Simulation summary

Compound, Space group, Case, Theory, Result
cubic sodium sulfide (Na₂S), Fm3̄m, "(1 1 0) surface plane, 20.3 Å thick", DFT-LDA, ⟨d_NN⟩ 2.737 Å; separation of the film's two opposite outermost atomic planes 17.98 Å; smallest interatomic separation 2.692 Å
tetragonal sodium lanthanum sulfide (NaLaS₂), I4₁/amd, "(1 1 0) surface plane, 4.1 Å thick", DFT (PBEsol), ⟨d_NN⟩ 2.659 Å; separation of the film's two opposite outermost atomic planes 1.996 Å; smallest interatomic separation 2.653 Å
Li2TiO3, Immm, "(010) surface, 3.9 Å film", DFT (PBEsol), ⟨d_NN⟩ 1.947 Å; separation of the film's two opposite outermost atomic planes 2.118 Å; smallest interatomic separation 1.750 Å
GaAlB2N4, P3m1, "(11-20) surface, 7.2 Å film", DFT (PBEsol), ⟨d_NN⟩ 1.598 Å; separation of the film's two opposite outermost atomic planes 6.070 Å; smallest interatomic separation 1.431 Å
orthorhombic MgGeO₂, Pnma, "(0 0 1) surface plane, 10.1 Å thick", r2SCAN meta-GGA, ⟨d_NN⟩ 1.890 Å; separation of the film's two opposite outermost atomic planes 8.748 Å; smallest interatomic separation 1.823 Å
WN, P63mc, "(10-10) surface, 7.5 Å film", DFT (PBEsol), ⟨d_NN⟩ 1.972 Å; separation of the film's two opposite outermost atomic planes 5.935 Å; smallest interatomic separation 1.917 Å
hexagonal WAsBr, P6₃mc, "2D sheet, 3 ML", r²SCAN+D3(BJ), ⟨d_NN⟩ 2.572 Å; thickness between the outermost atoms 17.13 Å; average layer-to-layer distance 6.805 Å
monoclinic hafnium zirconium sulfide (HfZrS₄), C2/m, "2D sheet, 1L nanosheet", PBE+D3(BJ), ⟨d_NN⟩ 2.544 Å; thickness between the outermost atoms 2.920 Å; a 3.628 Å; b 6.284 Å
Cd2Zn3S5, R3m, "(11-20) surface, 3.9 Å film", DFT (PBEsol), ⟨d_NN⟩ 2.282 Å; separation of the film's two opposite outermost atomic planes 2.516 Å; smallest interatomic separation 2.235 Å
SnGeBi4Te8, C2/m, "sheet, 2 layers", rVV10, ⟨d_NN⟩ 3.101 Å; thickness between the outermost atoms 25.40 Å; average layer-to-layer distance 14.08 Å
rock-salt MgSe, Fm-3m, "(001) surface, 10.9 Å film", r2SCAN meta-GGA, ⟨d_NN⟩ 2.671 Å; separation of the film's two opposite outermost atomic planes 8.401 Å; smallest interatomic separation 2.614 Å
wurtzite zinc oxide, P6₃mc, "(112̄0) surface plane, 8.2 Å thick", DFT (PBE), ⟨d_NN⟩ 1.947 Å; separation of the film's two opposite outermost atomic planes 6.591 Å; smallest interatomic separation 1.886 Å